Calculated properties

* N_O in a-InGaZnO₄ (cooling rate 270 K/ps), O site, original bond lengths Ga–O 1.83 Å, Zn–O 2.02 Å, In–O 2.14 and 2.21 Å, EF at the CBM, referenced to ½N₂ and ½O₂: r2SCAN meta-GGA (remark: a learned potential made the glass; not checked against measurements, and a related check on crystals missed; one site in one model) E_form, charge state +1 6.14 eV, E_form, charge state -1 4.10 eV
* zinc oxide in P6₃mc, No. 186, N_O at a c-type screw threading dislocation, Burgers vector b = [0001], ξ ∥ [0001], most stable core structure found, defect spacing of 10.4 Å along the dislocation line: r2SCAN meta-GGA (remark: this method missed its lab check in Si) defect–dislocation binding energy at EF = EV + 0.1 eV, positive for attraction 2.05 eV, defect–dislocation binding energy at EF = EV + 1.17 eV, positive for attraction 0.57 eV
* 4H-silicon carbide in P6₃mc, No. 186, complex formed by the N interstitial and interstitial C (Nᵢ–Cᵢ), 4H polytype, charge 0, spin 1/2, about C1 symmetry, nucleus: N with 1 C at 1.43 Å and 2 Si at 1.65 to 1.72 Å, part of the defect, 2.22 Å from the atom with the most spin: r²SCAN on HSE06 geometries (remark: this charge is never the stable one) integrated spin magnetization in the atom's Voronoi volume 0.011 electrons
* gas-phase dissociative electron attachment e⁻ + Ti(NMe2)(OH) → Ti(NMe2)⁻ + OH: PBE0-D3(BJ)//ωB97X-D3(BJ) (remark: not checked against measurements) thermodynamic threshold energy at 0 K 4.53 eV
* clean W(110) surface, Mo(CO)6 adsorbed on a full inhibitor layer of octylphosphonic acid (bound by OctPO3H2 → PC8H18O3* + ½ H2; 5.4 per nm²), less one molecule per cell,, 1.48 nm² supercell: rev-vdW-DF2//r²SCAN+rVV10 (remark: not checked against measurements; includes a rearrangement of the surface; the reference layer relaxed to a lower form) adsorption energy of the intact molecule, negative when bound -0.42 eV
* atomic N on the hydroxylated monoclinic ZrO₂(1̄11) surface carrying 4.5 bridging OH groups per nm², coverage of 0.75 nm⁻²: r²SCAN+rVV10 (remark: not checked against measurements) electronic adsorption energy ΔE_ads, exothermic negative -1.58 eV, adsorption energy relative to ½ N₂ 3.22 eV
* an O vacancy in amorphous In-Ga-Zn oxide (In:Ga:Zn = 1:1:4): r2SCAN meta-GGA (remark: a learned potential made the glass; not checked against measurements) standard deviation over samples of the long-range migration barrier from the deepest site, charge +2 0.10 eV
* antipolar orthorhombic (Pbca) Hf0.5Zr0.5O2 with Y on 18.8% of the cation sites and compensating vacancies on 4.69% of the O sites, stress-free, one quasi-random Hf13Zr13Y6O61 cell: r2SCAN meta-GGA (remark: not checked against measurements; the polar phase is strongly distorted; a more distorted form of the stress-free polar phase is lower; the antipolar phase is strongly distorted; a more distorted form of the stress-free antipolar phase is lower) total energy difference with respect to the polar Pca2_1 polymorph -21.7 meV per formula unit
* F/a-Al₂O₃ at 7.2 F atoms nm⁻², F atom (bonded to B) of intact adsorbed BF3, surface coverage 0.90 nm⁻²: r²SCAN+rVV10 (remark: one small patch, and a learned potential made the glass; the surface is metastable, as it has a lower form; a bond of the surface opens) internuclear distance of the fluorine-boron bond 1.32 Å, z coordinate relative to the highest non-hydrogen atom of the slab without adsorbate 0.0 Å
* HF adsorbed on silanol-terminated α-cristobalite SiO₂(101), 4.9 single (non-geminal) silanols per nm², coverage 0.61 × 10¹⁴ cm⁻², molecular state: CCSD(T)-corrected RPA+rSE//r²SCAN+rVV10 (remark: not checked against measurements) electronic adsorption energy ΔE_ads, exothermic negative -0.62 eV
* Ruddlesden-Popper Sr3Ti2O7 with 1 Al for Ti and 1 Nb for Ti in 2 formula units, lowest arrangement found, stress-free, space group Amm2: r²SCAN+rVV10 (remark: not checked against measurements) ECoN(Ti) 5.9, maximum Ti displacement from the ideal position 0.10 Å, average Al bond length 1.920 Å, shortest nearest-neighbour bond length at Al sites 1.908 Å, ECoN(Al) 6, maximum Al displacement from the ideal position 0.04 Å
* gaseous GeO(OH), name: hydroxooxogermanium: ωB97M-V//ωB97X-D3(BJ) (remark: spin-contaminated) cation energy change on optimisation from the neutral molecule's geometry -1.15 eV
* an isolated pair of neutral Si and Zn atoms, lowest electronic state found, relative to the separate atoms: scalar-relativistic MP2 (remark: not checked against measurements) interaction energy at a separation of 1.1 Å 39.89 eV, interaction energy at a separation of 1.2 Å 26.41 eV, interaction energy at a separation of 1.3 Å 17.54 eV, interaction energy at a separation of 1.4 Å 11.46 eV, interaction energy at a separation of 1.5 Å 7.289 eV, interaction energy at a separation of 1.6 Å 4.412 eV
* AlMe2Cl adsorbed on bare ZrN(100), coverage 0.73 per nm², intact: r²SCAN+rVV10 (remark: this method missed its lab check) ΔE_ads relative to ½ [Al(CH3)2Cl]2(g) -2.20 eV
* aqueous reaction SiF-NH + H2O (Si–N cleavage, assisted by H₃PO₄) at a corner of the Si3N4 model cage Si₄(NH)₆ with H termination of the other corners, 3 extra explicit H2O, [etchant] = 1 M, associative pathway: ωB97M-V/C-PCM//B3LYP-D4 (remark: this method missed its lab check; the change with temperature is unreliable; ωB97M-V's Si-N barriers are far below those from measured etch rates) log10 k (Eyring, per bond, k in s⁻¹, 80 °C, 1 M etchant) 6.4, log10 k (Eyring, per bond, k in s⁻¹, 160 °C, 1 M etchant) 6.0
* anatase TiO2 with 1 Be for Ti and 1 W for Ti in 8 formula units, lowest arrangement found, stress-free, space group P1, the ideal anatase cell's axes a ≤ b, single domain at 0 K and fixed strain: DFT-LDA (remark: the same calculation in r2SCAN+rVV10 missed its lab check; the cell is polar, so this may be a frozen ferroelectric's response) relative permittivity εr in the a direction from the D–E chord between ±1 MV/cm 39.4, dielectric polarisation induced along a by a 1 MV cm⁻¹ field in the lower-permittivity sense 3.39 μC cm⁻², energy storage density at 1 MV/cm along the a axis, in the stiffer sense 1.69 J/cm³, electric-field-induced polarisation at 1 MV/cm along the softer of the ±a directions 3.41 μC cm⁻², energy stored per unit volume at 1 MV/cm along a, in the more easily polarised sense 1.70 J/cm³
* orthorhombic antipolar polymorph of Hf₀.₅Zr₀.₅O₂ with Pbca symmetry, film constrained in plane to the (111) net of the polar phase, biaxially strained by -1%, own lowest-energy orientation, alloy modeled by one Hf₁₆Zr₁₆O₆₄ SQS: DFT-LDA (remark: not checked against measurements) minimum pseudocubic lattice parameter 4.959 Å, middle pseudocubic lattice parameter 4.998 Å, length of the longest pseudocubic cell edge 5.174 Å
* Mo((CH3)3CN)2Cl2 adsorbed on Mo(110) precovered with 6.8 N per nm², surface cell area 1.75 nm²: r²SCAN+rVV10//rev-vdW-DF2 (remark: the same calculation in rev-vdW-DF2 missed its lab check on clean surfaces; the surface itself rearranges; the layer rearranges into a higher form than its reference, and a lower one may exist; it may split as it lands) adsorbate binding energy (negative = attractive) -3.85 eV
* elementary reaction Ti(N(CH₃)₂)Cl₂* → TiCl₂* + N(CH₃)₂* on the Al termination of Al₃Ti(110): RPBE//rev-vdW-DF2 energy barrier for the surface reaction from the adsorbed initial state 0.85 eV
* gas-phase dissociation AlH3(NHMe2) → AlH2(NHMe2) + H: r²SCAN-D4//ωB97X-D3(BJ) (remark: not checked against measurements) BDE at 0 K 3.57 eV
* anion dissociation (ZrCl₃(OCH₂CF₃)⁻ → ZrCl₂(OCH₂CF₃) + Cl⁻, gas phase): ωB97M-V//ωB97X-D3(BJ) (remark: not checked against measurements) 0 K dissociation energy 2.73 eV
* the reaction Al(CH3CH(CH2)CH3)2(CH3)* → Al(CH3CH(CH2)CH3)2* + CH3* on Al-terminated Al3Ta(110): rev-vdW-DF2 (remark: this method puts whole depositions too far uphill; a bond is so stretched that an adsorbate may be little more than its pieces) ΔE of reaction with adsorbates at infinite separation 0.20 eV
* the reaction CN* → C* + N* on Si/Ti-terminated C54-TiSi2(131) (axes a < b < c): RPBE//rev-vdW-DF2 (remark: not checked against measurements; the surface itself rearranges) ΔE of reaction with adsorbates at infinite separation -0.44 eV
* fcc Cu Σ3(111)[11̄0] symmetric tilt GB (coherent twin) with Ru solute, solute coverage 1.51 atoms/nm²: RPBE (remark: the same calculation in r2SCAN missed its lab check; the solute's site lies off the boundary plane) lowest segregation energy E_seg,min with respect to the most stable solute site in bulk Cu (negative if bound) 0.03 eV